Simulation summary

Formula & Space group & Theory & ρ_calc [g/cm^3] & Energy above the lowest-energy combination of other phases [meV/atom] & Cohesive energy [eV per atom] \\
\hline
tetragonal AlAuS2 & I-42d & r2SCAN & 5.74 & 146 & 3.94 \\